compound  symmetry  system  theory  result
InS  Pnnm  Hg substituting for In, 1 in 16  PBEsol  energy of substitution 1.38 eV
Sb3Se4  R-3m  Br substituting for Se (3-fold site), 1 in 16  rVV10  density of electronic states g(E) within roughly 0.4 eV on either side of the Fermi level 0.468 states/eV per atom